Calculated properties

Task: estimate the transition-state theory on HSE06-D3(BJ)//r2SCAN+rVV10 with a CCSD(T) cluster correction result for the etch step (*O)2Si(CH3)2 + HF(g) + NH3(g) → (*O)SiF(CH3)2 + *OH + NH3(g) (HF breaking the Si-O back bond, with NH3 as the proton's relay) on amorphous SiO2 with 4.1 Si-CH3 per nm² (at the Si that starts bonded to O at 1.64, O at 1.65, C at 1.84 and C at 1.85 Å, whose 1.64 Å bond breaks, 1.45 nm² cell) (remark: r2SCAN+rVV10 missed its lab check on barriers; may include the release of crowding strain; one patch of a glass that a learned potential made; one site of one small amorphous model).
Answer: log10 of the rate constant in s⁻¹ for reaction from the adsorbed state at 25 °C -6.4, log10 of the rate constant in s⁻¹ for reaction from the adsorbed state at 250 °C 1.0 and log10 of the rate constant in s⁻¹ for reaction from the adsorbed state at 600 °C 4.8

Q: What does HSE06 on r2SCAN geometries give for an In atom (with a share of the trapped electrons; neighbours O at 2.11, 2.19 and 2.24 Å; nearest metal Ga at 2.62 Å; 1.77 Å from the defect) at an O vacancy holding one H (charge -1; as H on metal; the missing O was bonded to 2 In and 1 Ga; nearest metals Ga at 1.5 Å, In at 1.8 Å, In at 2.3 Å, Ga at 3.0 Å and Ga at 3.3 Å) in amorphous InGaO_x (In/Ga = 1/1) (remark: such values missed their lab check, which had only other elements; a learned potential made the glass; it may ionize in a larger cell; metals trap two of the electrons, and in HSE06 such forms are almost never as stable as charge +1)?
A: The ¹¹⁵In quadrupole coupling C_Q (eQV_zz/h) is -345 MHz and the asymmetry ηQ of the quadrupole coupling tensor is 0.40.

Q: What does RPBE//r2SCAN+rVV10 give for the reaction Ti(NMe2)4 → Ti(NMe2)3* + NMe2* (dissociative adsorption) on clean (110) surface of RuO2 (A = 1.18 nm² per surface cell) (remark: not checked against measurements; its electronic state is in doubt; other bonds change too; r2SCAN+rVV10's magnetism here may be an artefact)?
A: The overall reaction energy, from the separated reactants to the product is 0.87 eV.

Task: estimate the r2SCAN+rVV10 result for diamond(111), with one H on each top C atom, after adsorbing 2.3 HF per nm² (surface area of 0.88 nm² per cell) (remark: a rebuilt layer, which a real surface needn't reach).
Answer: broken back-bond count per simulation cell 1